First-principles data

The (11-20) surface of rhombohedral CaAu<sub>2</sub>Al in R-3m, No. 166 (8.9 Å slab) was studied in HSE06 hybrid DFT (remark: doubtful: it includes the strain energy of another functional's geometry), where its surface energy equals 1.00 J/m2.